{"formula": "ordered BaAl₀.₂₅In₀.₇₅SnH", "sg": "P3m1", "xc": "hybrid DFT (HSE06)", "density [g cm⁻³]": 5.563, "mean nearest-neighbour (NN) spacing [Å]": 2.320, "lattice constant a [Å]": 9.440, "length of lattice vector c [Å]": 5.414, "mean nearest-neighbor distance dNN(In) [Å]": 1.939, "mean nearest-neighbor distance dNN(Al) [Å]": 1.715}
{"formula": "CrFe₄Rh", "sg": "F4̄3m", "xc": "DFT-PBEsol", "remark": "doubtful", "D(E) averaged from about 0.4 eV below to about 0.4 eV above EF [states/eV per atom]": 0.968, "spin polarization around the Fermi energy [%]": 10.68, "largest single-site spin moment (m_max) [μB]": 2.178}
{"formula": "Hf₂MoSi₂", "sg": "P4/mbm", "case": "(100) surface plane, 13.2 Å thin film", "xc": "DFT (r2SCAN)", "D(E) averaged from about 0.2 eV below to about 0.2 eV above EF [states/eV per atom]": 0.611}
{"formula": "AlMgY", "sg": "P6̄2m", "case": "(101̄0) surface plane, 12.6 Å thin film", "xc": "r2SCAN+SOC", "vacuum work function [eV]": 3.3}
{"formula": "BBa₂Pd₆Sb", "sg": "C2/m", "case": "neutral palladium vacancy defect, periodic cell with 30 atoms", "xc": "DFT (r2SCAN)", "remark": "doubtful: the average over energy may be far from the value at the Fermi level itself, and can even change the other way", "D(E) averaged from about 0.4 eV below to about 0.4 eV above EF [states/eV per atom]": 0.461}
{"formula": "BiTe₄Tl₅", "case": "slab cut parallel to the (110) plane, film thickness ~9 Å, plane indexed on the ordered lattice, Rb replacing the outermost Tl atoms", "xc": "HSE12s", "E_vac − E_VBM [eV]": 4.0}
{"formula": "Br₆Ca₂Mn", "sg": "P3̄1m", "case": "neutral calcium interstitial, periodic cell with 27 atoms", "xc": "DFT (LDA)", "net spin magnetic moment per cell [μB]": 13, "largest single-site spin moment (m_max) [μB]": 4.228}
{"formula": "CuGeSr", "sg": "P6₃/mmc", "case": "(112̄0) surface plane, 6.2 Å thin film", "xc": "r2SCAN+SOC", "remark": "doubtful: it includes the strain energy of another functional's geometry", "γ_surf [J/m2]": 1.0}